First-principles data

RbAlO2 [Pna21], (010) surface, 4.0 Å film by HSE06@PBE → E$_{vac}$ − E$_{CBM}$ 1.73 eV